- tetragonal lead europium copper fluoride (PbEuCu₂F₈) (I422): DFT (r2SCAN) total magnetic moment per atom 0.42 μB per atom
- trigonal rubidium plutonium fluoride (Rb₂PuF₆) (P3̄m1): hybrid DFT (HSE06) calculated smallest direct band-gap energy Eg,dir 3.96 eV
- tetragonal La-Y-Ga compound LaYGa₂ (P4/mmm): DFT (r2SCAN) cell volume per atom 24.7 Å³/atom
- Cs3RbAu6S5 (P31m): r2SCAN+rVV10 number of 3p electrons per sulfur atom in filled states 4.8, centre of gravity of the occupied S 3p states with respect to the top of the valence band -2.57 eV
- quadruple perovskite Cu₃Mn₄ThO₁₂: r2SCAN+U magnetization 0.64 T, spin polarization of the density of states at the Fermi level 100 % [lab value: saturation moment per atom = 0.47 μB (perovskite-like, powder, neutron diffraction)]
- Mg4IrZn2 (R-3m): DFT (r2SCAN) ωp 5.01 eV, √⟨v_F²⟩ 8.52 ×10⁵ m/s, ρ·λ 17.1 ×10⁻¹⁶ Ω m², minimum plasma frequency 3.61 eV, maximum plasma frequency 5.59 eV, ρλ along the most favorable axis 13.8 ×10⁻¹⁶ Ω m²
- monoclinic C₇H₅BrO₂ (C2/c): r2SCAN+rVV10 conduction-band density-of-states effective mass 13 m0, CB effective density of states at 300 K 1.2e+21 cm⁻³, E_CB2 − E_CB1 0.00 eV, mh* 4.0 m0, mdh* 3.7 m0, effective valence band density of states (300 K) 1.8e+20 cm⁻³
- triclinic barium niobium oxide (Ba₃NbO₆) (P1): r2SCAN with spin–orbit coupling magnetic anisotropy constant K 0.0036 MJ/m³, magnetic anisotropy ΔE 0.0020 meV per magnetic atom, net spin magnetization 0.07 T